First-principles data

Formula; Theory; Result
InAs containing 10^20 Zn atoms/cm³, grown at 900 °C and anion richness 1 (0 = anion-poor, 1 = anion-rich); VASP (PBEsol with hybrid band edges); "log10 of the hole concentration in cm⁻³ 19.64; decimal logarithm of the solubility in atoms per cubic centimetre 20.21; dopant supersaturation -0.0432 eV"
MoTe2 containing 10^20.52 Nb atoms/cm³, grown at 800 °C and anion richness 0.6 (0 = anion-poor, 1 = anion-rich); our DFT code (r2SCAN); "log10 of the hole concentration in cm⁻³ 20.52; acceptor level EA 0.0649 eV; decimal logarithm of the solubility in atoms per cubic centimetre 21.07; dopant supersaturation -0.256 eV"